formula; symmetry; theory; ionisation energy by HSE06 [eV]; electron affinity by HSE06 at the most stable face [eV]
CuPt-ordered Ga0.5Al0.5As (01-18) surface; R3m; HSE06, as a correction to r2SCAN+rVV10; 5.53; 3.76